compound, space group, case, method, remark, result, experiment
TaNbVN3, "Amm2, No. 38", -, r²SCAN, -, density of states within about 0.2 eV of the Fermi level 0.105 states/eV per atom, -
ZnSnN2, P-6m2, -, r²SCAN, -, density of states within about 0.2 eV of the Fermi level 0.235 states/eV per atom, -
SnHgSeTe, "P4/mmm, No. 123", -, GGA-PBEsol, -, density of states within about 0.2 eV of the Fermi level 0.260 states/eV per atom; mean Fermi velocity 7.855 10⁵ m/s, -
TaSi4C5, "R3m, No. 160", -, LAK, -, density of states within about 0.2 eV of the Fermi level 0.218 states/eV per atom, -
L12-ordered CuAu3, -, constrained to the LiAu3 lattice, GGA-PBE, doubtful, density of states within about 0.2 eV of the Fermi level 0.270 states/eV per atom; mean Fermi velocity 9.016 10⁵ m/s, -
PbGa, "Pm-3m, No. 221", -, optB86b-vdW, -, density of states within about 0.2 eV of the Fermi level 0.467 states/eV per atom; mean Fermi velocity 13.51 10⁵ m/s, -
hcp In, P63/mmc, -, GGA-PBEsol, -, density of states within about 0.2 eV of the Fermi level 0.453 states/eV per atom; mean Fermi velocity 13.97 10⁵ m/s, -
Sn3SiGe4, "P3m1, No. 156", +1% isotropic strain within the (0001) plane, GGA-PBE, -, "density of states within about 0.2 eV of the Fermi level 0.080 states/eV per atom; energy relative to the unstrained cell 1.882 meV/atom; mean in-plane stress, positive in tension 1.155 GPa", -
Cu2Se, "Cmcm, No. 63", -, r²SCAN, -, density of states within about 0.2 eV of the Fermi level 0.037 states/eV per atom, -
Ta5As4, "I4/m, No. 87", -, GGA-PBE, -, density of states within about 0.2 eV of the Fermi level 0.362 states/eV per atom, -
Hf2VTaSi4, "Pmmm, No. 47", -, WC, -, density of states within about 0.2 eV of the Fermi level 0.539 states/eV per atom, -
InGaPSb, "R3m, No. 160", "[0001], [1-100] shear strain component = +2.25%", GGA-PBE, -, density of states within about 0.2 eV of the Fermi level 0.160 states/eV per atom; mean Fermi velocity 3.624 10⁵ m/s; energy relative to the unstrained cell 1.002 meV/atom; shear stress 0.503 GPa, -
Co2AgCu2, "R-3m, No. 166", -, vdW-DF, -, density of states within about 0.2 eV of the Fermi level 0.550 states/eV per atom; spin polarisation near the Fermi level -46.81 %; largest spin moment on one atom 1.586 μB, -
CsHf2P2, "I4/mmm, No. 139", -, GGA-PBE, -, density of states within about 0.2 eV of the Fermi level 0.482 states/eV per atom, -
Pb2CGe, "R3m, No. 160", constrained to the Sn2CGe lattice, revPBE, -, density of states within about 0.2 eV of the Fermi level 0.214 states/eV per atom; mean Fermi velocity 5.522 10⁵ m/s, -
RuSi, "Fm-3m, No. 225", -, AM05, doubtful, density of states within about 0.2 eV of the Fermi level 0.258 states/eV per atom, -
rock-salt VC, -, -2% isotropic strain within the (001) plane, SCAN, -, "density of states within about 0.2 eV of the Fermi level 0.514 states/eV per atom; mean Fermi velocity 5.086 10⁵ m/s; energy relative to the unstrained cell 18.77 meV/atom; mean in-plane stress, positive in tension -16.48 GPa", -
Si5C, "I-4m2, No. 119", +2% uniaxial strain parallel to [001], r²SCAN, -, density of states within about 0.2 eV of the Fermi level 0.036 states/eV per atom, -
SnSb, P4/mmm, "+1.5% uniaxial strain along [110], other dimensions held", WC, -, "density of states within about 0.2 eV of the Fermi level 0.557 states/eV per atom; uniaxial stress, positive in tension 1.207 GPa", -
FeRhGe, "P-62m, No. 189", -, r²SCAN, -, density of states within about 0.2 eV of the Fermi level 0.553 states/eV per atom; spin polarisation near the Fermi level -66.74 %; largest spin moment on one atom 2.985 μB, -
NbMoIr6, P-6m2, at 2.5 GPa, r²SCAN, -, density of states within about 0.2 eV of the Fermi level 0.436 states/eV per atom, -
Ta6CN2, "C2/m, No. 12", +1.2% isotropic strain within the (001) plane, GGA-PBEsol, -, "density of states within about 0.2 eV of the Fermi level 0.389 states/eV per atom; energy relative to the unstrained cell 4.192 meV/atom; mean in-plane stress, positive in tension 4.552 GPa", -
TaNbC2, "P-6m2, No. 187", +1% uniaxial strain parallel to [11-20], DFT-LDA, -, density of states within about 0.2 eV of the Fermi level 0.450 states/eV per atom; mean Fermi velocity 5.898 10⁵ m/s, -
LuAu2In, Fm-3m, -, RPBE, -, density of states within about 0.2 eV of the Fermi level 0.424 states/eV per atom; mean Fermi velocity 9.013 10⁵ m/s, -
Ta4AsBr, "P4mm, No. 99", -, vdW-DF-cx, -, density of states within about 0.2 eV of the Fermi level 0.605 states/eV per atom, -
Ag2NiSn, Fm-3m, on the lattice of Cu2NiSn, r²SCAN, -, density of states within about 0.2 eV of the Fermi level 0.346 states/eV per atom; mean Fermi velocity 9.386 10⁵ m/s; largest spin moment on one atom 0.000 μB, -
Pb2NbSnO6, "P4/mmm, No. 123", -, rSCAN, -, density of states within about 0.2 eV of the Fermi level 0.360 states/eV per atom, -
L12 Ni3Mn, Pm-3m, -, LAK, -, density of states within about 0.2 eV of the Fermi level 0.364 states/eV per atom; mean Fermi velocity 4.977 10⁵ m/s; spin polarisation near the Fermi level -29.18 %; largest spin moment on one atom 3.583 μB, "ordered moment 3.18 μB (for Mn, ordered alloy, average Mn moment)"
GeBiSbTe4, "R3m, No. 160", +0.8% isotropic strain within the (0001) plane, rev-vdW-DF2, -, density of states within about 0.2 eV of the Fermi level 0.174 states/eV per atom, -
Ni3In2Sb2, "Cm, No. 8", +3% isotropic strain within the (010) plane, r²SCAN, -, density of states within about 0.2 eV of the Fermi level 0.422 states/eV per atom, -
PbSi2C2Sn, P3m1, on the lattice of GeSi2C2Sn, GGA-PBEsol, -, density of states within about 0.2 eV of the Fermi level 0.261 states/eV per atom, -
PbTaCSn, "R3m, No. 160", -, r²SCAN+rVV10, -, density of states within about 0.2 eV of the Fermi level 0.450 states/eV per atom; mean Fermi velocity 6.758 10⁵ m/s, -